An In atom (bonded to 5 O; 3.79 Å from the defect) at an O vacancy holding one H (charge -1; as H on metal; the missing O was bonded to 2 Ga and 1 Zn; nearest metals Ga at 1.8 Å, Zn at 1.9 Å, Ga at 2.7 Å, Ga at 3.1 Å and Ga at 3.4 Å) in amorphous In-Ga-Zn oxide (In:Ga:Zn = 1:1:4) was studied in HSE06 on r2SCAN geometries (remark: such values missed their lab check, which had only other elements; a learned potential made the glass; it may ionize in a larger cell; metals trap two of the electrons, and in HSE06 such forms are almost never as stable as charge +1), where its C_Q (e²qQ/h) of ¹¹⁵In equals 224 MHz.

Within DD-RSH-CAM, Sn on Te's site in ZnTe (F-43m) is found to have a Sn–Zn nearest-neighbour bond length for charge +2 of 2.63 angstrom, an off-center displacement of Sn (charge state +2) of 0.57 angstrom, a Sn–Zn nearest-neighbour bond length for charge +1 of 2.60 angstrom, an off-center displacement of Sn (charge state +1) of 0.38 angstrom, a Sn–Zn nearest-neighbour bond length for charge 0 of 2.58 angstrom and an off-center displacement of Sn (charge state 0) of 0.07 angstrom.

The reaction O-Hf(NEtMe)3* + O → O-Hf(NEtMe)2(NMeCHMe)* + OH (hydrogen abstraction by a radical; following O-H* + Hf(NEtMe)4 → O-Hf(NEtMe)3* + HNEtMe; the grafted Hf is bonded to two O of the surface) on hydroxylated monoclinic HfO2(-111) with 2.3 terminal and 2.3 bridging OH/nm² (1.31 nm² cell) was studied in HSE06-D3(BJ)//r2SCAN+rVV10 (remark: not checked against measurements), where its energy change on going from the separated reactants to the separated products equals -0.59 eV and its reaction energy from separated reactants to separated products, best site found equals -0.65 eV.

Within r2SCAN+rVV10, the reaction Si-C + H2O → Si-OH + H-C of one molecule with one Si-C bond in amorphous Si28B24N54C8H10 cell representing SiBCN with 8 at.% H (at one 1.82 Å bond picked for a low transition state, with the attacked Si bonded to 3 N and 1 C, and the leaving C to 1 B and 2 Si at angles of 106° and 133° to the bond, with the molecule beside it, before it reacts) (remark: the glass is a bond-switching model; other bonds change too) is found to have a Si–C distance (attacked atom to leaving atom) of 1.83 angstrom, an internuclear distance r between the attacked silicon and the oxygen of the attacking molecule of 3.09 angstrom, a d(O_molecule–H_transferred) of 0.99 angstrom and a C(leaving)–H(transferred) distance of 1.98 angstrom.

the aqueous equilibrium [Cd(H2O)7]²⁺ + C2H4O7P2⁴⁻ ⇌ [Cd(C2H4O7P2)(H2O)4]²⁻ + 3 H2O (ligand, in any protonation state: 1-hydroxyethane-1,1-diphosphonate) was studied in r2SCAN-D4/SMD//B3LYP-D4 with no outer waters (remark: the same calculation in ωB97M-V/SMD missed its lab check; the method's mean absolute error on like measurements is 8.8 log units), where its log stability constant (log₁₀ K) at 25 °C equals 27.9.

An In atom (bonded to 5 O and 1 H; to 5 O without the defect; 2.12 Å from the defect) at interstitial H (charge -1; as H on metal; nearest metals In at 1.8 Å, In at 2.1 Å, Zn at 2.2 Å, Zn at 2.8 Å and Ga at 3.0 Å) in In-Ga-Zn oxide (amorphous, 4:1:1 metal atomic ratio) was studied in LAK on r2SCAN geometries (remark: such values missed their lab check, which had only other elements; a learned potential made the glass; the structure isn't a minimum in HSE06; usually not the lowest form at this charge), where its C_Q (e²qQ/h) of ¹¹⁵In equals -234 MHz.

Within transition-state theory with Eckart tunneling on CCSD(T)//ωB97X-D3(BJ), the gas-phase silylation CrO2Cl2 + Si2H6 → CrO2(SiH3)Cl + SiH3Cl (remark: not checked against measurements; its basis overbinds saddles with such heavy atoms, so the barrier is probably too low) is found to have a log10 rate constant (cm3 molecule-1 s-1, 100 °C, high-P limit) of -33.6, a log10 rate constant (cm3 molecule-1 s-1, 200 °C, high-P limit) of -29.6, a log10 rate constant (cm3 molecule-1 s-1, 300 °C, high-P limit) of -27.0 and a log10 rate constant (cm3 molecule-1 s-1, 400 °C, high-P limit) of -25.1.

gaseous In2(C2H6NO)2(Me)4 (C2H6NO has SMILES CN(C)[O-]) (from the crystal with space group P21/c, 2 formula units per primitive cell, hypothetical packing copied from the Ga analogue) was studied in rev-vdW-DF2, where its dipole moment equals 0.00 D, its lowest harmonic frequency equals 14 cm⁻¹, its ⟨In–O⟩ equals 2.137 angstrom, its ⟨In–C⟩ equals 2.171 angstrom and its ⟨In–N⟩ equals 2.339 angstrom.